Simulation summary

We ran DFT-r2SCAN on Zr substituting for Hf at the (011) twin boundary in monoclinic HfO2 (substituting on the most compressed Hf site, charge 0, one solute atom per 1.13 nm²) (remark: not checked against measurements) and found that its segregation energy relative to a substitutional site in bulk HfO2 (negative = favorable segregation) is 0.00 eV.